AlBAsSb (R3m), neutral Al-on-B antisite, 28-atom cell by DFT-PBE -> density of electronic states g(E) within roughly 0.4 eV on either side of the Fermi level 0.189 states/eV per atom